First-principles data

PBEsol predicts that Ga2AlP2As (space group P3m1) (remark: without LO-TO splitting) has a highest phonon wavenumber at q = 0 (without LO–TO splitting) of 434 cm-1. PET-OMAD-S (machine-learned potential) gives InGaPAs (space group P3m1) (remark: without LO-TO splitting) a highest phonon wavenumber at q = 0 (without LO–TO splitting) of 332 cm-1. MACE-MPA-0 (machine-learned potential) gives ZnB2GeO6 (space group R-3) (remark: without LO-TO splitting) a highest phonon wavenumber at q = 0 (without LO–TO splitting) of 1190 cm-1. HSE06 predicts that SrBi2HfO6 (space group R3) (pressurized to 3 GPa) (remark: without LO-TO splitting) has a highest phonon wavenumber at q = 0 (without LO–TO splitting) of 649 cm-1. rVV10 predicts that HHgCl3 (space group P-1) (pressurized to 3 GPa) (remark: without LO-TO splitting) has a highest phonon wavenumber at q = 0 (without LO–TO splitting) of 2390 cm-1. PBEsol gives Zn6S5Te (space group Cm) (+1% uniaxial strain along [010]) (remark: without LO-TO splitting) a highest phonon wavenumber at q = 0 (without LO–TO splitting) of 334 cm-1. HISS gives TaW3 (space group P4/mmm) (remark: without LO-TO splitting) a highest phonon wavenumber at q = 0 (without LO–TO splitting) of 230 cm-1. HSE06 predicts that CdBe3S3Se (space group Pmm2) (+3% uniaxial strain along [100]) (remark: without LO-TO splitting) has a highest phonon wavenumber at q = 0 (without LO–TO splitting) of 607 cm-1.